Simulation summary

crystal & symmetry & system & method & remark & result \\
\hline
TiHfN & Pmn21 & (100) face, film thickness 7.8 Å & DFT (PBE) & - & D(E) averaged from about 0.2 eV below to about 0.2 eV above EF 0.815 states/eV per atom \\
CsCl-type RuSi & Pm-3m & - & DFT (r2SCAN) & doubtful & D(E) averaged from about 0.2 eV below to about 0.2 eV above EF 0.105 states/eV per atom \\
ScAg & - & (110) film, about 10 Å thick, with Mg for the outermost Sc & DFT (PBEsol) & - & D(E) averaged from about 0.2 eV below to about 0.2 eV above EF 0.603 states/eV per atom \\
Nb2TaC3 & I4/mmm & (001) face, film thickness 13.4 Å & PBEsol+SOC & - & D(E) averaged from about 0.2 eV below to about 0.2 eV above EF 0.324 states/eV per atom \\
TaNbC2 & P4/mmm & - & WC & - & D(E) averaged from about 0.2 eV below to about 0.2 eV above EF 0.332 states/eV per atom; mean Fermi velocity ⟨vF⟩ 8.718 10⁵ m/s \\
Mo2Ta & Fmmm & (100) face, film thickness 9.5 Å & optB86b-vdW & - & D(E) averaged from about 0.2 eV below to about 0.2 eV above EF 1.031 states/eV per atom \\
PbCdPt & F-43m & (110) face, film thickness 6.9 Å & DFT (PBEsol) & - & D(E) averaged from about 0.2 eV below to about 0.2 eV above EF 0.547 states/eV per atom \\
TaGe2 & - & (0001) film, about 11 Å thick, with Si for the outermost Ge & DFT (PBE) & - & D(E) averaged from about 0.2 eV below to about 0.2 eV above EF 0.669 states/eV per atom \\
Co2NiSi6 & P-3m1 & (11-20) face, film thickness 3.8 Å & DFT (r2SCAN) & - & D(E) averaged from about 0.2 eV below to about 0.2 eV above EF 0.475 states/eV per atom \\
FeB-type HfSi & Pnma & - & DFT (LDA) & - & D(E) averaged from about 0.2 eV below to about 0.2 eV above EF 0.221 states/eV per atom \\
WGeSi & Cmcm & (001) face, film thickness 4.6 Å & DFT (PBE) & - & D(E) averaged from about 0.2 eV below to about 0.2 eV above EF 0.797 states/eV per atom \\
ZrB12 & Fm-3m & (001) surface, 3.7 Å film & DFT (PBE) & - & D(E) averaged from about 0.2 eV below to about 0.2 eV above EF 0.445 states/eV per atom \\
GaCu2Ba & R-3m & - & DFT (PBEsol) & - & D(E) averaged from about 0.2 eV below to about 0.2 eV above EF 0.515 states/eV per atom; mean Fermi velocity ⟨vF⟩ 5.745 10⁵ m/s \\
LaLuTe6 & Amm2 & 2D form, 2-layer slab & vdW-DF-C09 & doubtful & D(E) averaged from about 0.2 eV below to about 0.2 eV above EF 0.263 states/eV per atom \\
TiPtCuAl3 & Amm2 & - & DFT (PBE) & - & D(E) averaged from about 0.2 eV below to about 0.2 eV above EF 0.466 states/eV per atom \\
TiGeSb & P4/nmm & (100) surface, 3.7 Å film & DFT (PBE) & - & D(E) averaged from about 0.2 eV below to about 0.2 eV above EF 0.854 states/eV per atom \\
Zr2Hf2C3N & R-3m & - & DFT (LDA) & - & D(E) averaged from about 0.2 eV below to about 0.2 eV above EF 0.151 states/eV per atom \\
TiTaCAl & R3m & (11-20) face, film thickness 6.1 Å & optB88-vdW & - & D(E) averaged from about 0.2 eV below to about 0.2 eV above EF 0.709 states/eV per atom \\
C11b CuHf2 & - & (001) face, film thickness 11.2 Å & DFT (PBE) & - & D(E) averaged from about 0.2 eV below to about 0.2 eV above EF 1.811 states/eV per atom \\
Ti2CN & C2/m & - & DFT (PBE) & - & D(E) averaged from about 0.2 eV below to about 0.2 eV above EF 0.318 states/eV per atom \\
ZrGe2 & Cmcm & - & DFT (PBE) & - & D(E) averaged from about 0.2 eV below to about 0.2 eV above EF 0.250 states/eV per atom \\
Sn3CuAu2 & P-3m1 & (10-10) face, film thickness 11.1 Å & DFT (PBEsol) & - & D(E) averaged from about 0.2 eV below to about 0.2 eV above EF 0.455 states/eV per atom \\
ordered W0.5Mo0.5Ni2 & C2/m & - & DFT (PBEsol) & - & D(E) averaged from about 0.2 eV below to about 0.2 eV above EF 0.658 states/eV per atom \\
Co2ZnGe & Fm-3m & (110) surface, 4.0 Å film & DFT (LDA) & - & D(E) averaged from about 0.2 eV below to about 0.2 eV above EF 1.432 states/eV per atom \\